DFT (PBEsol) run on tetragonal Li₇O₂I₃ [I4/mmm] finished: reciprocal of the direction-averaged inverse hole effective mass = 2.147 m_e, polycrystalline shear modulus in the Voigt-Reuss-Hill approximation = 20.27 GPa, aggregate Young's modulus Y (VRH) = 49.09 GPa, elastic stiffness coefficient c11 = 66.17 GPa, elastic stiffness coefficient c12 = 23.21 GPa
DFT-LDA run on orthorhombic RbH₂I [Pmmn] finished: reciprocal of the direction-averaged inverse hole effective mass = 1.802 m_e
r2SCAN meta-GGA run on Ba2CN2Br2 [C2/m] (remark: doubtful) finished: reciprocal of the direction-averaged inverse hole effective mass = 2.539 m_e
TASK run on tetragonal CuAl₃P₂Te₂ [P4̄m2] (remark: doubtful) finished: reciprocal of the direction-averaged inverse hole effective mass = 0.524 m_e
r2SCAN+D3(BJ) run on hexagonal GaBNAs [P6̄m2] finished: reciprocal of the direction-averaged inverse hole effective mass = 0.190 m_e
r2SCAN-L run on CdLuAsS [R3m] finished: reciprocal of the direction-averaged inverse hole effective mass = 1.325 m_e
HLE16 run on Mg4CdZnO6 [P-3m1] (remark: doubtful) finished: reciprocal of the direction-averaged inverse hole effective mass = 1.497 m_e
DFT-LDA run on MgBePN3 [Cm] finished: reciprocal of the direction-averaged inverse hole effective mass = 1.230 m_e, energy relative to the composition-weighted average of Mg₂PN₃ and Be₂PN₃ in their Cmc21 forms = 115.8 meV/atom
r2SCAN meta-GGA run on monoclinic Cu₂MgSiSe₂Te₂ [C2] finished: reciprocal of the direction-averaged inverse hole effective mass = 0.372 m_e
r2SCAN meta-GGA run on rhombohedral YGaO₃ [R32] (remark: doubtful) finished: reciprocal of the direction-averaged inverse hole effective mass = 2.014 m_e
DFT-LDA run on rhombohedral LiSiNO [R3m] (remark: doubtful) finished: reciprocal of the direction-averaged inverse hole effective mass = 1.703 m_e
rev-vdW-DF2 run on Pb3HgSe2Te2 [R-3m] (remark: doubtful: the gap is so narrow that the bands may be inverted) finished: reciprocal of the direction-averaged inverse hole effective mass = 0.917 m_e
DFT (PBEsol) run on triclinic HgGaAlS₃Se [P1] finished: reciprocal of the direction-averaged inverse hole effective mass = 0.388 m_e, polycrystalline shear modulus in the Voigt-Reuss-Hill approximation = 22.16 GPa, aggregate Young's modulus Y (VRH) = 56.16 GPa, Voigt-Reuss-Hill Poisson ratio ν_VRH = 0.267, polycrystalline longitudinal sound velocity = 3.777 km s⁻¹
r2SCAN meta-GGA run on Ba4AsCl5 [Immm] (remark: doubtful) finished: reciprocal of the direction-averaged inverse hole effective mass = 2.749 m_e
r2SCAN meta-GGA run on orthorhombic ordered Cd₀.₅Mg₀.₅Se₀.₂₅Te₀.₇₅ [Pmm2] finished: reciprocal of the direction-averaged inverse hole effective mass = 0.381 m_e
DFT (PBEsol) run on Ca4SrO5 [I4/m] (remark: doubtful) finished: reciprocal of the direction-averaged inverse hole effective mass = 0.838 m_e